First-principles data

At the DFT-PBEsol level, Ba4O3 (R-3m, no. 166) (pressurized to 2 GPa) shows a theoretical bandgap energy of 0.00 eV.
At the SevenNet-0 (machine-learned potential) level, Al2AgCu4 (R3m) shows a compression modulus of 110 GPa.
At the hybrid DFT (HSE06) level, Al2Cu2AgIr3 (Pmmm, no. 47) shows a density of states within about 0.2 eV of the Fermi energy of 0.326 states/eV per atom, a Hill shear modulus of 90.67 GPa, a modulus of elasticity (Hill average) of 237.4 GPa, a ν_H of 0.309, a v_L (polycrystal) of 4.973 km s⁻¹ and a transverse sound velocity v_t of the polycrystalline aggregate of 2.613 km s⁻¹.
According to DFT-PBEsol, Pt3Pd3Fe2 (Fmmm, no. 69) has a formation energy from the elements of -0.14 eV/atom.